DFT results

Hg<sub>7</sub>CdInGa<sub>15</sub>O<sub>32</sub> (R3m)
functional: HSE06
calculated E<sub>gap</sub>: 2.2 eV

P-3m1 MgO<sub>2</sub>H<sub>2</sub>(0001)/F-43m GaSb(111)A interface
functional: r2SCAN+rVV10 with HSE06 band edges
valence band offset of the film with respect to the substrate: -1.98 eV
conduction band offset of the film with respect to the substrate: 3.95 eV

Hf2Os3Ge (R-3m)
functional: r²SCAN
shear modulus: 77 GPa
elastic modulus: 210 GPa

Fm-3m Al(110)/P4<sub>2</sub>/mnm GeO<sub>2</sub>(110) interface, fit 3
functional: r2SCAN+rVV10
shortest nearest-neighbor distance across the interface: 1.83 Å
interface dipole Δ: -1.58 eV

Ca on Si(001)
functional: r2SCAN with HSE06 band edges
E<sub>c</sub> − E<sub>F</sub> at the interface: 0.0942 eV
E<sub>F</sub> − E<sub>v</sub> at the interface: 1.02 eV
experimental value: Ca on Si: Schottky barrier for electrons 0.4 eV (300 K, n-type)

MnTiN2 (P4/mmm), partner: MgO(001)
functional: r2SCAN+rVV10
work of adhesion to the MgO(001) surface from r2SCAN with the rVV10 van der Waals correction: 2.06 J m⁻²
W<sub>ad</sub>/W<sub>coh</sub> with MgO(001) (r²SCAN+rVV10): 0.72

Y<sub>2</sub>Si<sub>2</sub>O<sub>7</sub>(110) with a Ru(0001) overlayer
functional: r2SCAN+rVV10 with HSE06 band edges
E<sub>c</sub> − E<sub>F</sub> at the interface: 2.56 eV

P-3m1 SnSe<sub>2</sub>(0001)/P-3m1 ZrSe<sub>2</sub>(0001) interface
functional: r2SCAN+rVV10
work of separation: 0.305 J m⁻²
shortest nearest-neighbor distance across the interface: 3.79 Å
interface dipole Δ: -0.0473 eV

film of Pnnm CuSe<sub>2</sub>(010) on F-43m AlSb(110), fit 2
functional: r2SCAN+rVV10 with HSE06 band edges
remark: this method failed a lab check: a barrier's change between two metals on one substrate
E<sub>c</sub> − E<sub>F</sub> at the interface: 1.09 eV
E<sub>F</sub> − E<sub>v</sub> at the interface: 0.461 eV

Fm-3m RbCl(110)/Pn-3m SiC<sub>2</sub>N<sub>4</sub>(110) interface, fit 2
functional: r2SCAN+rVV10 with HSE06 band edges
valence band offset of the film with respect to the substrate: -1.40 eV
conduction band offset of the film with respect to the substrate: -0.671 eV

In0.625Al0.1875Ga0.1875As/In0.375Al0.625As0.75P0.25 on InP(001)
functional: HSE06 + spin-orbit coupling
conduction band offset of the second layer with respect to the first layer: 0.662 eV
valence band offset of the first layer with respect to the second layer: 0.233 eV
calculated E<sub>g</sub>(first layer): 0.856 eV
calculated E<sub>g</sub>(second layer): 1.75 eV

Im-3m W(110)/4H SiC(10-10) interface
functional: r2SCAN+rVV10
shortest nearest-neighbor distance across the interface: 2.07 Å
interface dipole Δ: 0.176 eV